* Bi in place of Si at the interface of NiSi(100) on Si(111), 1.3×10¹⁴ per cm²: r²SCAN (remark: the contact is strongly strained; the reference site may not be converged; an idealized interface; this method failed its lab check) interface segregation energy E_seg with respect to bulk Si -0.76 eV, impurity segregation energy (interface minus bulk NiSi) -1.52 eV, partition energy in NiSi relative to Si 0.76 eV
* C substituting for Ge or Si at the SiO₂/Si₀.₇₅Ge₀.₂₅(001) interface, at a coverage of 0.83 × 10¹⁴ atoms cm⁻²: r²SCAN (remark: an idealized interface; this method failed its lab check) impurity segregation energy (interface minus bulk Si₀.₇₅Ge₀.₂₅) -0.98 eV, ΔV_dopant (electron energy, SiO₂ − Si₀.₇₅Ge₀.₂₅) -0.02 eV
* Er₃Si₅(0001) film on Si(111) substrate, Pt on the Er site at the interface, at a coverage of 1.3 × 10¹⁴ atoms cm⁻²: r²SCAN (remark: another sort of site lies lower; an idealized interface; this method failed its lab check) impurity segregation energy (interface minus bulk Er₃Si₅) 0.12 eV, electron barrier change due to interface doping, ΦBn(doped) − ΦBn(clean) 0.16 eV
* Si-on-Si₀.₇₅Ge₀.₂₅(001) heterojunction with N incorporated on an interfacial Ge or Si lattice site, at a coverage of 0.83 × 10¹⁴ atoms cm⁻²: r²SCAN (remark: another sort of site lies lower; the alloy is an ordered stand-in; a nearly equal site gives another shift) impurity segregation energy (interface minus bulk Si₀.₇₅Ge₀.₂₅) 0.02 eV, interface segregation energy E_seg with respect to bulk Si -0.12 eV, shift in band alignment of silicon with respect to Si₀.₇₅Ge₀.₂₅ -0.01 eV
* AlN on (0001) GaN with Se substitution for N at the interface, at a coverage of 2.85 × 10¹⁴ atoms cm⁻²: HSE06 impurity segregation energy (interface minus bulk GaN) 0.00 eV, impurity segregation energy (interface minus bulk AlN) -0.74 eV, dopant energy in bulk AlN relative to bulk GaN 0.74 eV
* ScSi(010)/Si(001) interface with interstitial H, at a coverage of 1.69 × 10¹⁴ atoms cm⁻²: HSE06 (remark: an idealized interface; the same calculation in r2SCAN failed its lab check) interface segregation energy E_seg with respect to bulk Si -2.04 eV, impurity segregation energy (interface minus bulk ScSi) 0.06 eV, partition energy in ScSi relative to Si -2.11 eV
* B substituting for Ge or Si at the Ge/Si(110) heterointerface, at a coverage of 0.8 × 10¹⁴ atoms cm⁻²: r²SCAN interface segregation energy E_seg with respect to bulk Si -0.30 eV, interface segregation energy E_seg with respect to bulk Ge 0.10 eV
* N-doped CoSi₂/Si(001) interface, 7-fold model (N on Si site), at a coverage of 1.69 × 10¹⁴ atoms cm⁻²: r²SCAN (remark: another sort of site lies lower; the contact is strongly strained; a lone dopant may differ; an idealized interface; this method failed its lab check) interface segregation energy E_seg with respect to bulk Si -0.66 eV, impurity segregation energy (interface minus bulk CoSi₂) -2.58 eV, partition energy in CoSi₂ relative to Si 1.92 eV